Simulation summary

When an O atom (bonded to 3 In and 1 Ga; 2.88 Å from the defect) at interstitial H (charge -1; as a hydroxyl; nearest metals Ga at 2.5 Å, In at 2.6 Å, In at 2.9 Å, Ga at 2.9 Å and In at 3.0 Å) in amorphous InGaZnO4 of low density (5.24 g/cm³) is calculated with DFT (r2SCAN) (remark: such values missed their lab check; a learned potential made the glass; metals trap two of the electrons, and in HSE06 such forms are almost never as stable as charge +1; includes a lasting rearrangement of the glass; the sign means little, as η is near 1), the oxygen-17 quadrupolar coupling C_Q is -2.28 MHz and the quadrupole asymmetry parameter η is 0.95.
We ran transition-state theory with Eckart tunneling on PBE0-D3(BJ)//ωB97X-D3(BJ) on the gas-phase reaction Ni(tmeda)Cl2 + Si2H6 → NiH(tmeda)Cl + SiH3SiH2Cl (tmeda: tetramethylethylenediamine) (remark: not checked against measurements) and found that its log10 k at 100 °C (high-pressure limit, k in cm³ molecule⁻¹ s⁻¹) is -25.6, its log10 k at 200 °C (high-pressure limit, k in cm³ molecule⁻¹ s⁻¹) is -23.5, its log10 k at 300 °C (high-pressure limit, k in cm³ molecule⁻¹ s⁻¹) is -22.0 and its log10 k at 400 °C (high-pressure limit, k in cm³ molecule⁻¹ s⁻¹) is -21.0.
We ran rev-vdW-DF2 on cyclo[CH(CH3)CH2CH2CH2CH2CH2] adsorbed on Mo(110) and found that its d_max(C-C) within the adsorbate is 1.53 Å.
When butanethiol adsorbed on amorphous SiO2 with 4.1 Si-CH3 groups/nm² (lateral cell area: 1.45 nm²) is calculated with ωB97M-V//r2SCAN+rVV10 (remark: not checked against measurements; one patch of a glass that a learned potential made; the slab may have a lower form), the molecular ΔE_ads (negative for binding) is -0.66 eV.